Simulation summary

DFT-HSE06 run on AgSO4 [P-1] finished: density of states within about 0.4 eV of the Fermi level = 0.271 states/eV per atom
SOGGA run on Ca₂CuO₃ [Immm, no. 71], magnesium at the copper position (Mg_Cu), on 1 of 5 sublattice sites finished: density of states within about 0.4 eV of the Fermi level = 0.131 states/eV per atom
DFT-r2SCAN run on SnY₄Zn₃ [R3̄m, no. 166], cadmium at the tin position (Cd_Sn), dopant: Cd, 25% finished: density of states within about 0.4 eV of the Fermi level = 0.648 states/eV per atom
r2SCAN+SOC run on Ga2Al2N3As [Cm] finished: density of states within about 0.4 eV of the Fermi level = 0.040 states/eV per atom
r2SCAN+D3(BJ) run on ordered Hf₀.₅Ti₀.₅SSe [P2/m, no. 10] finished: density of states within about 0.4 eV of the Fermi level = 0.124 states/eV per atom
r2SCAN+rVV10 run on Se₄SnV [P2/m, no. 10] finished: density of states within about 0.4 eV of the Fermi level = 0.522 states/eV per atom, spin polarisation near the Fermi level = 58.38 %, largest spin moment on one atom = 1.469 μB
BLYP run on C15 Cr₂Ti, antimony at the chromium position (Sb_Cr), on 1 of 16 sublattice sites finished: density of states within about 0.4 eV of the Fermi level = 0.887 states/eV per atom
DFT-HSE06 run on MnFe2Pt2Ni5 [P4/mmm], Au substituting for Ni (next to 4 Fe, 4 Ni and 4 Pt), 20% Au (remark: doubtful: the cell isn't fully relaxed) finished: density of states within about 0.4 eV of the Fermi level = 0.325 states/eV per atom, spin polarisation near the Fermi level = -28.51 %, net spin moment of the cell = 14.61 μB, largest spin moment on one atom = 4.115 μB
r2SCAN+D3(BJ)+SOC run on HfRh₂Zn [P4/mmm, no. 123] finished: density of states within about 0.4 eV of the Fermi level = 0.172 states/eV per atom
r2SCAN+D3(BJ) run on Rh₃Sc₂Y [P4/mmm, no. 123], iridium at the rhodium position (Ir_Rh) (13-fold site), on 1 of 12 sublattice sites finished: density of states within about 0.4 eV of the Fermi level = 0.396 states/eV per atom
DFT-PBEsol run on Cu₂Pt₂Y [I4/mmm, no. 139], neutral platinum antisite on the copper site (Pt_Cu), 25 atoms per supercell finished: density of states within about 0.4 eV of the Fermi level = 0.356 states/eV per atom
r2SCAN+D3(BJ) run on ScHfCu [I4mm] finished: density of states within about 0.4 eV of the Fermi level = 1.121 states/eV per atom
DFT-HSE06 run on AlMgY [P31m, no. 157] finished: density of states within about 0.4 eV of the Fermi level = 0.241 states/eV per atom
SOGGA run on Ag₃Se₃Sn [R3̄, no. 148] finished: density of states within about 0.4 eV of the Fermi level = 0.328 states/eV per atom
DFT-r2SCAN run on hexagonal B₂Ta, bromine at the boron position (Br_B), on 1 of 16 sublattice sites finished: density of states within about 0.4 eV of the Fermi level = 0.278 states/eV per atom
vdW-DF2 run on Co₂Ni₂Pd [R3m, no. 160] finished: density of states within about 0.4 eV of the Fermi level = 1.257 states/eV per atom, spin polarisation near the Fermi level = -63.13 %, largest spin moment on one atom = 1.691 μB
DFT-r2SCAN run on ordered Mg₀.₅Zn₀.₅Ni₂ [F4̄3m, no. 216], neutral boron in an interstitial position (Bᵢ), 24 atoms per supercell finished: density of states within about 0.4 eV of the Fermi level = 0.847 states/eV per atom
DFT-HSE06 run on C₃Si₂Ta [Cm, no. 8], hafnium at the tantalum position (Hf_Ta) (site 2 of 2), on 1 of 6 sublattice sites finished: density of states within about 0.4 eV of the Fermi level = 0.157 states/eV per atom
DFT-r2SCAN run on Mn₃Ni₈Sc [P3m1, no. 156], molybdenum at the manganese position (Mo_Mn) (next to 3 Mn, 12 Ni and 1 Sc), on 1 of 9 sublattice sites (remark: doubtful) finished: density of states within about 0.4 eV of the Fermi level = 0.833 states/eV per atom, spin polarisation near the Fermi level = -38.32 %, net spin moment of the cell = 40.77 μB, largest spin moment on one atom = 4.028 μB
DFT-PBEsol run on Fe₄HfPd [F4̄3m, no. 216], neutral palladium antisite on the hafnium site (Pd_Hf), 24 atoms per supercell finished: density of states within about 0.4 eV of the Fermi level = 0.991 states/eV per atom, spin polarisation near the Fermi level = -18.19 %, net spin moment of the cell = 31.81 μB, largest spin moment on one atom = 2.036 μB
HISS run on ZrPtGa [P63/mmc] finished: density of states within about 0.4 eV of the Fermi level = 0.474 states/eV per atom
DFT (LDA) run on ordered Ba₀.₅Sr₀.₅Al₂ [F4̄3m, no. 216], neutral strontium antisite on the barium site (Sr_Ba), 24 atoms per supercell finished: density of states within about 0.4 eV of the Fermi level = 0.524 states/eV per atom
r2SCAN+D3(BJ) run on PtSeTe [P-3m1], neutral Te-on-Se antisite (site 1 of 2), 36-atom cell finished: density of states within about 0.4 eV of the Fermi level = 0.334 states/eV per atom
r2SCAN+D3(BJ) run on CaPd6As4 [P-6m2], neutral Pd vacancy (11-fold site), 33-atom cell finished: density of states within about 0.4 eV of the Fermi level = 0.498 states/eV per atom